Calculated properties

Within TASK, interstitial H near the interface of SiO2 with the ±c faces of 4H-SiC (7.0 Å into the 4H-SiC from interface 2, the C face, (000-1), of 4H-SiC against SiO2, bonded to 1 C + 1 Si at charge +1, bonded to 4 Si at charge -1) (remark: one site in one model; the same calculation in HSE06 missed its lab check) is found to have a transition level above valence band of 4H-SiC (+1/-1) of 1.49 eV.